According to r2SCAN, CuSn3 intermetallic in Pm-3m (remark: doubtful: it includes the strain energy of another functional's geometry) has a relative energy E_rel (reference: P63/mmc structure) of 98.07 meV atom⁻¹.
According to PBE+U, lithium manganese cobalt oxide (Li5MnCo4O10) in C2/m has a largest single-site spin moment (m_max) of 3.800 Bohr magnetons.
According to PBEsol, titanium ruthenium nickel silicide (TiRuNi2Si8) in P2/m (at 4 GPa) has an atomic volume of 13.8 A^3/atom.
According to HSE06@PBE, silica in Ima2 (+1.5% biaxial strain in the (100) plane) has a calculated band gap of 7.42 eV. Experiment gives unstrained SiO2 (quartz, P3121) a band gap of 9.0 eV (approximate).